Calculated properties

crystal	case	functional	remark	result
amorphous SiO2 with 1.4 free OH per nm²	etch step (*O)3Si(OH) + HF(g) + NH3(g) → (*O)2SiF(OH) + *OH + NH3(g) (HF breaking the Si-O back bond, with NH3 as the proton's relay), at the Si that starts bonded to O at 1.62, O at 1.64, O at 1.64 and O at 1.66 Å, whose 1.66 Å bond breaks, 1.45 nm² cell	r2SCAN+rVV10	one patch of a glass that a learned potential made; one site of one small amorphous model; the saddle may be that of another motion; the surface is metastable, as it has a lower form	zero-point energy correction to the barrier relative to the adsorbed reactant -0.10 eV; ΔZPE (separated reactants → TS) 0.15 eV
β-Si3N4(0001) with 6.0 Si-H and 6.0 NH per nm²	etch step (*N)2(*NH)SiH + HCl(g) → (*N)(*NH)SiHCl + *NH (HCl breaking the Si-N back bond (to *N)), 1.50 nm² cell	r2SCAN+rVV10	-	zero-point energy correction to the barrier relative to the adsorbed reactant 0.08 eV; ΔZPE (separated reactants → TS) 0.14 eV; ΔE_ZPE of adsorption into the pre-reaction state 0.05 eV; ZPE correction to the reaction energy (separated reactants → product) 0.15 eV